{"compound": "barium yttrium cobalt phosphide (BaYCo4P4)", "space_group": "P4/mmm, no. 123", "system": "N_{i}^{×} defect, 40-atom supercell, referenced to the pure elements", "method": "MACE-MPA-0 (machine-learned potential)", "defect formation energy [eV]": -0.41}
{"compound": "sodium barium gallium fluoride (NaBaGaF6)", "space_group": "P312, no. 149", "system": "O_{i}^{×} defect, 27-atom supercell, referenced to the pure elements", "method": "SevenNet-0 (machine-learned potential)", "defect formation energy [eV]": 2.33}